First-principles data

θ-alumina, nearest-neighbor V$_{O}$–V$_{O}$ pair, ground-state structure at each charge state q
functional: hybrid DFT (HSE06)
remark: not checked against measurements
formation energy change ΔE$_{form}$ of the defect in charge state 0 for a -1.5% hydrostatic change in cell volume: -83 meV
formation energy change ΔE$_{form}$ of the defect in charge state 0 for a +1.5% hydrostatic change in cell volume: 67 meV
ΔE$_{form}$ (-2% biaxial strain, (001) plane, q = 0): -264 meV
ΔE$_{form}$ (+2% biaxial strain, (001) plane, q = 0): 193 meV
formation energy relative to the unstrained crystal at -1% strain under [100] uniaxial stress, defect charge 0: 23 meV
formation energy relative to the unstrained crystal at +1% strain under [100] uniaxial stress, defect charge 0: -35 meV